crystal & space group & functional & result \\
\hline
Y8CuAl3 & P63mc, #186 & DFT (r2SCAN) & average Bader volume per Y atom 20.1 Å3; average Bader volume per Cu atom 34.7 Å3; average Bader volume per Al atom 40.4 Å3 \\
CsH2PO2 & Pnma & DFT (r2SCAN) & average Bader volume per Cs atom 37.6 Å3; average Bader volume per H atom 12.5 Å3; average Bader volume per P atom 5.1 Å3; average Bader volume per O atom 21.1 Å3 \\
Pd4BiSe & Imma, #74 & DFT (r2SCAN) & average Bader volume per Pd atom 17.0 Å3; average Bader volume per Bi atom 21.3 Å3; average Bader volume per Se atom 17.8 Å3 \\
Fr3H2I & P-3m1 & r2SCAN+rVV10 & average Bader volume per Fr atom 47.3 Å3; average Bader volume per H atom 21.1 Å3; average Bader volume per I atom 58.7 Å3 \\
Ca3Pd2Ga7 & R-3m, #166 & DFT (r2SCAN) & average Bader volume per Ca atom 14.3 Å3; average Bader volume per Pd atom 20.6 Å3; average Bader volume per Ga atom 20.6 Å3 \\
Eu3Rh2B2N3 & I4/mmm, #139 & DFT (r2SCAN) & average Bader volume per Eu atom 16.9 Å3; average Bader volume per Rh atom 16.1 Å3; average Bader volume per B atom 5.3 Å3; average Bader volume per N atom 15.8 Å3 \\
Y2Ta2GeSi & P4mm, #99 & DFT (r2SCAN) & average Bader volume per Y atom 17.3 Å3; average Bader volume per Ta atom 18.1 Å3; average Bader volume per Ge atom 27.5 Å3; average Bader volume per Si atom 27.1 Å3 \\
Ca4Rh2Zn3 & C2/m, #12 & DFT (r2SCAN) & average Bader volume per Ca atom 17.9 Å3; average Bader volume per Rh atom 29.7 Å3; average Bader volume per Zn atom 26.2 Å3 \\